First-principles data

Calculations on a-GeAsSe (atomic ratio Ge:As:Se = 32:13:55) with r2SCAN+rVV10 (remark: a learned potential made the glass; its conductivities tend to be high) yield a minimum thermal conductivity κ$_{min}$ at 300 K from the Cahill model of 0.30 W/m-K, a high-temperature minimum thermal conductivity (Cahill model) of 0.31 W/m-K, a longitudinal sound velocity of 2.43 km s⁻¹ and a shear-wave velocity V$_{S}$ of 1.34 km s⁻¹.

Calculations on a-Te–O–W–La (20.6 at.% Te, 67.6 at.% O, 5.9 at.% W and 5.9 at.% La) with r2SCAN+rVV10 (remark: a learned potential made the glass) yield a minimum thermal conductivity κ$_{min}$ at 300 K from the Cahill model of 0.58 W/m-K, a high-temperature minimum thermal conductivity (Cahill model) of 0.61 W/m-K, a longitudinal sound velocity of 3.27 km s⁻¹ and a shear-wave velocity V$_{S}$ of 1.78 km s⁻¹.

With r2SCAN+rVV10, we obtain for amorphous Zn60Si20W20 oxide (remark: a learned potential made the glass) a minimum thermal conductivity κ$_{min}$ at 300 K from the Cahill model of 0.81 W/m-K, a high-temperature minimum thermal conductivity (Cahill model) of 0.87 W/m-K, a longitudinal sound velocity of 4.21 km s⁻¹ and a shear-wave velocity V$_{S}$ of 2.22 km s⁻¹.

With r2SCAN+rVV10, we obtain for amorphous Ge15S50Se35 (remark: a learned potential made the glass; its conductivities tend to be high) a minimum thermal conductivity κ$_{min}$ at 300 K from the Cahill model of 0.25 W/m-K, a high-temperature minimum thermal conductivity (Cahill model) of 0.26 W/m-K, a longitudinal sound velocity of 2.14 km s⁻¹ and a shear-wave velocity V$_{S}$ of 1.11 km s⁻¹.

Calculations on a-GeTe (atomic ratio Ge:Te = 15:85) with r2SCAN+rVV10 (remark: a learned potential made the glass; its conductivities tend to be high) yield a minimum thermal conductivity κ$_{min}$ at 300 K from the Cahill model of 0.23 W/m-K, a high-temperature minimum thermal conductivity (Cahill model) of 0.23 W/m-K, a longitudinal sound velocity of 2.14 km s⁻¹ and a shear-wave velocity V$_{S}$ of 1.16 km s⁻¹.

Calculations on a-Si$_{27.3}$Ca$_{9.1}$O$_{63.6}$ with r2SCAN+rVV10 (remark: a learned potential made the glass) yield a minimum thermal conductivity κ$_{min}$ at 300 K from the Cahill model of 1.0 W/m-K, a high-temperature minimum thermal conductivity (Cahill model) of 1.2 W/m-K, a longitudinal sound velocity of 5.81 km s⁻¹ and a shear-wave velocity V$_{S}$ of 3.34 km s⁻¹.

With r2SCAN+rVV10, we obtain for amorphous Si26Te74 (remark: a learned potential made the glass; its conductivities tend to be high) a minimum thermal conductivity κ$_{min}$ at 300 K from the Cahill model of 0.23 W/m-K, a high-temperature minimum thermal conductivity (Cahill model) of 0.24 W/m-K, a longitudinal sound velocity of 2.20 km s⁻¹ and a shear-wave velocity V$_{S}$ of 1.22 km s⁻¹.

Calculations on a-Si$_{32.5}$Al$_{3.6}$O$_{51.1}$N$_{12.8}$ with r2SCAN+rVV10 (remark: a learned potential made the glass) yield a minimum thermal conductivity κ$_{min}$ at 300 K from the Cahill model of 1.3 W/m-K, a high-temperature minimum thermal conductivity (Cahill model) of 1.6 W/m-K, a longitudinal sound velocity of 7.16 km s⁻¹ and a shear-wave velocity V$_{S}$ of 4.21 km s⁻¹.

Calculations on a-SiN:H (42 at.% Si, 35 at.% N and 23 at.% H, density 2.465 g/cm³) with r2SCAN+rVV10 (remark: a learned potential made the glass) yield a minimum thermal conductivity κ$_{min}$ at 300 K from the Cahill model of 1.5 W/m-K, a high-temperature minimum thermal conductivity (Cahill model) of 2.0 W/m-K, a longitudinal sound velocity of 8.41 km s⁻¹ and a shear-wave velocity V$_{S}$ of 4.85 km s⁻¹.

Calculations on amorphous Si70P16Mg14 oxide with r2SCAN+rVV10 (remark: a learned potential made the glass) yield a minimum thermal conductivity κ$_{min}$ at 300 K from the Cahill model of 1.0 W/m-K, a high-temperature minimum thermal conductivity (Cahill model) of 1.2 W/m-K, a longitudinal sound velocity of 5.79 km s⁻¹ and a shear-wave velocity V$_{S}$ of 3.41 km s⁻¹.

With r2SCAN+rVV10, we obtain for a-Al$_{28.6}$Hf$_{3.8}$Zr$_{3.8}$Si$_{1.9}$O$_{61.9}$ (remark: a learned potential made the glass) a minimum thermal conductivity κ$_{min}$ at 300 K from the Cahill model of 1.3 W/m-K, a high-temperature minimum thermal conductivity (Cahill model) of 1.6 W/m-K, a longitudinal sound velocity of 6.90 km s⁻¹ and a shear-wave velocity V$_{S}$ of 3.72 km s⁻¹.

With r2SCAN+rVV10, we obtain for a-Si$_{25.9}$Mg$_{10.9}$Ca$_{3.6}$O$_{45.8}$N$_{13.7}$ (remark: a learned potential made the glass) a minimum thermal conductivity κ$_{min}$ at 300 K from the Cahill model of 1.3 W/m-K, a high-temperature minimum thermal conductivity (Cahill model) of 1.6 W/m-K, a longitudinal sound velocity of 7.10 km s⁻¹ and a shear-wave velocity V$_{S}$ of 3.95 km s⁻¹.

With r2SCAN+rVV10, we obtain for amorphous Zn72Al28 oxide (remark: a learned potential made the glass) a minimum thermal conductivity κ$_{min}$ at 300 K from the Cahill model of 1.0 W/m-K, a high-temperature minimum thermal conductivity (Cahill model) of 1.1 W/m-K, a longitudinal sound velocity of 5.41 km s⁻¹ and a shear-wave velocity V$_{S}$ of 2.70 km s⁻¹.

With r2SCAN+rVV10, we obtain for a-SiN:H (70 at.% Si, 19 at.% N and 11 at.% H, density 2.304 g/cm³) (remark: a learned potential made the glass) a minimum thermal conductivity κ$_{min}$ at 300 K from the Cahill model of 1.2 W/m-K, a high-temperature minimum thermal conductivity (Cahill model) of 1.5 W/m-K, a longitudinal sound velocity of 7.71 km s⁻¹ and a shear-wave velocity V$_{S}$ of 4.57 km s⁻¹.

Calculations on a-GeSeS (atomic ratio Ge:Se:S = 38:54:8) with r2SCAN+rVV10 (remark: a learned potential made the glass; its conductivities tend to be high) yield a minimum thermal conductivity κ$_{min}$ at 300 K from the Cahill model of 0.32 W/m-K, a high-temperature minimum thermal conductivity (Cahill model) of 0.33 W/m-K, a longitudinal sound velocity of 2.59 km s⁻¹ and a shear-wave velocity V$_{S}$ of 1.45 km s⁻¹.

With r2SCAN+rVV10, we obtain for amorphous Si65Sr35 oxide (remark: a learned potential made the glass) a minimum thermal conductivity κ$_{min}$ at 300 K from the Cahill model of 0.87 W/m-K, a high-temperature minimum thermal conductivity (Cahill model) of 0.96 W/m-K, a longitudinal sound velocity of 4.92 km s⁻¹ and a shear-wave velocity V$_{S}$ of 2.71 km s⁻¹.